DFT results

Formula  Case  Functional  Remark  Summed spin population Σρ(N) [electrons]  Summed spin population Σρ(O) [electrons]  Summed spin population Σρ(Si) [electrons]
β-Si₃N₄  (Va_N + O_N) complex, q = +1, S = 1/2, at the N site with 3 Si neighbors (avg. 1.73 Å) and the N site with 3 Si neighbors (avg. 1.74 Å), approximately Cs symmetry  r2SCAN on HSE06 geometries  this charge is never the stable one  0.31  0.04  0.65